According to rev-vdW-DF2, orthorhombic ordered SrScIn0.5Ga0.5 in Imma has an average volume per atom of 30 Å^3/atom.